Formula	Space group	Case	Method	Remark	Top optical phonon [cm-1]
BaO$_{6}$Sb$_{2}$	No. 123	-	MACE-MPA-0 (machine-learned potential)	without LO-TO splitting	897
Pt	P63/mmc	-	PET-MAD-S 1.6 (machine-learned potential)	without LO-TO splitting	170
AlPd$_{5}$	No. 12	-	PET-MAD-S 1.6 (machine-learned potential)	without LO-TO splitting	235
BaN$_{2}$Ti	No. 122	pressure: 5 GPa	r2SCAN meta-GGA	without LO-TO splitting	880
Fe$_{7}$N$_{2}$Zn	No. 139	-	r2SCAN meta-GGA	without LO-TO splitting	711
Lu$_{2}$Ni$_{3}$Ru	No. 166	-2.4% equibiaxial strain in (10$\bar{1}$0)	r2SCAN meta-GGA	without LO-TO splitting	306
delta-AlLiO$_{2}$	-	-	DFT (PBEsol)	without LO-TO splitting	638
Si2SnGe	Cc	-	HSEsol	without LO-TO splitting	500